DFT results

According to r²SCAN+SOC, a neutral Si antisite on the Au site in Ba$_{2}$AuSi (R3m) (calculated in a cell of 28 atoms) has a density of states within about 0.4 eV of the Fermi level of 0.599 states/eV per atom.